Calculated properties

compound & case & method & remark & oxygen-17 quadrupolar coupling C_Q [MHz] \\
\hline
amorphous InGaZnO4 of low density (5.53 g/cm³) & O atom (bonded to 1 In, 2 Ga and 1 Zn; 3.08 Å from the defect) at an O vacancy holding one H (charge +1; as H on metal; the missing O was bonded to 2 In, 1 Ga and 1 Zn; nearest metals Ga at 1.8 Å, In at 2.2 Å, In at 2.6 Å, Zn at 3.6 Å and Zn at 3.7 Å) & HSE06 on r2SCAN geometries & such values missed their lab check; a learned potential made the glass; includes a lasting rearrangement of the glass & -3.33 \\